Simulation summary

Ni<sub>2</sub>Zn<sub>2</sub>Ge(10-10) [P-3m1, #164], slab thickness = 10.2 Å by r2SCAN → surface energy γ 1.72 J/m^2
Zr4NiCu [P4/mcc], neutral Cu vacancy, 24-atom cell by r2SCAN+SOC → average DOS within approximately ±0.4 eV of the Fermi level 1.108 states/eV per atom